{"formula": "PdSi", "sg": "Pnma", "case": "MnP-type structure, axes b < a < c, in shear on (101) along [010], other stresses relaxed", "xc": "r2SCAN meta-GGA", "remark": "this method missed its lab check", "ideal shear strength τ_max (first peak of true stress vs. strain) [GPa]": 9.60, "τ_ideal/G": 0.114}
{"formula": "TiO2", "sg": "P42/mnm", "case": "rutile-type structure, in shear on (110) along [001], other stresses relaxed", "xc": "HSE06 on r²SCAN geometries", "remark": "the same calculation in r2SCAN missed its lab check; in r2SCAN an instability sets in before the peak", "ideal shear strength (estimated at the r2SCAN peak strain) [GPa]": 23.7}
{"formula": "Mo3Si", "sg": "Pm-3n", "case": "Cr3Si-type structure, in shear on (001) along [110], other stresses relaxed", "xc": "DFT (PBEsol)", "remark": "the same calculation in r2SCAN missed its lab check", "ideal shear strength τ_max (first peak of true stress vs. strain) [GPa]": 22.5}
{"formula": "NiAl", "sg": "Pm-3m", "case": "under a constant hydrostatic pressure of 4 GPa, in shear on (110) along [001], other stresses relaxed, stress and strain counted from the hydrostatic state", "xc": "r2SCAN meta-GGA", "remark": "not checked against measurements; in r2SCAN an instability sets in before the peak", "ideal shear strength τ_max (first peak of true stress vs. strain) [GPa]": 20.2, "engineering shear strain at peak shear stress [%]": 24.5}
{"formula": "MgAl2O4", "sg": "Fd-3m", "case": "spinel structure, in shear on (111) along [1-10], other stresses relaxed", "xc": "RPBE", "remark": "the same calculation in r2SCAN missed its lab check; in r2SCAN an instability sets in before the peak", "ideal shear strength τ_max (first peak of true stress vs. strain) [GPa]": 14.7}
{"formula": "NaCl", "sg": "Fm-3m", "case": "in shear on (001) along [110], other stresses relaxed", "xc": "r2SCAN meta-GGA", "remark": "this method missed its lab check", "ideal shear strength τ_max (first peak of true stress vs. strain) [GPa]": 2.76, "τ_ideal/G": 0.191}
{"formula": "ruthenium metal (Ru)", "sg": "P63/mmc", "case": "pure shear stress on the (11-22) plane in the [-1-123] direction", "xc": "DFT (PBEsol)", "remark": "the same calculation in r2SCAN missed its lab check; in r2SCAN an instability sets in before the peak", "ideal shear strength τ_max (first peak of true stress vs. strain) [GPa]": 25.6}
{"formula": "Os", "sg": "P63/mmc", "case": "in shear on (0001) along [1-100], other stresses relaxed", "xc": "RPBE", "remark": "the same calculation in r2SCAN missed its lab check", "ideal shear strength τ_max (first peak of true stress vs. strain) [GPa]": 22.2}
{"formula": "LiF", "sg": "Fm-3m", "case": "in shear on (001) along [110], other stresses relaxed", "xc": "r2SCAN meta-GGA", "remark": "this method missed its lab check", "ideal shear strength τ_max (first peak of true stress vs. strain) [GPa]": 10.6, "τ_ideal/G": 0.152}
{"formula": "HfSi2", "sg": "Cmcm", "case": "C49 structure, axes c < a < b, in shear on (100) along [001], other stresses relaxed", "xc": "RPBE", "remark": "the same calculation in r2SCAN missed its lab check; in r2SCAN an instability sets in before the peak", "ideal shear strength τ_max (first peak of true stress vs. strain) [GPa]": 15.7}
{"formula": "germanium(IV) nitride (Ge3N4)", "sg": "P63/m", "case": "β-Si3N4 prototype, sheared along [-12-10] on (0001), all other stresses zero", "xc": "RPBE", "remark": "the same calculation in r2SCAN missed its lab check", "ideal shear strength τ_max (first peak of true stress vs. strain) [GPa]": 13.5}
{"formula": "pentatitanium trisilicide (Ti5Si3)", "sg": "P63/mcm", "case": "Mn5Si3 prototype, fully relaxed shear in the (01-10)[0001] slip system", "xc": "DFT (PBEsol)", "remark": "the same calculation in r2SCAN missed its lab check", "ideal shear strength τ_max (first peak of true stress vs. strain) [GPa]": 17.9}
{"formula": "AlP", "sg": "F-43m", "case": "in shear on (111) along [-1-12], other stresses relaxed", "xc": "RPBE", "remark": "the same calculation in r2SCAN missed its lab check; in r2SCAN an instability sets in before the peak", "ideal shear strength τ_max (first peak of true stress vs. strain) [GPa]": 13.1}
{"formula": "RuSi", "sg": "Pm-3m", "case": "under a constant hydrostatic pressure of 8 GPa, in shear on (110) along [001], other stresses relaxed, stress and strain counted from the hydrostatic state", "xc": "DFT (PBEsol)", "remark": "not checked against measurements; in r2SCAN an instability sets in before the peak", "ideal shear strength τ_max (first peak of true stress vs. strain) [GPa]": 20.0, "engineering shear strain at peak shear stress [%]": 28}
{"formula": "gallium antimonide (GaSb)", "sg": "F-43m", "case": "(111)[11-2] shear superimposed on a constant hydrostatic tensile stress of 2 GPa, other stress components relaxed, stress and strain relative to the hydrostatic state", "xc": "HSE06 on r²SCAN geometries", "remark": "not checked against measurements; a rough estimate, from a coarse k-mesh", "ideal shear strength (estimated at the r2SCAN peak strain) [GPa]": 4.42}
{"formula": "zinc(II) sulfide (ZnS)", "sg": "F-43m", "case": "pure shear stress on the (111) plane in the [11-2] direction", "xc": "HSE06 on r²SCAN geometries", "remark": "the same calculation in r2SCAN missed its lab check; another distortion may set in much earlier", "ideal shear strength (estimated at the r2SCAN peak strain) [GPa]": 6.12}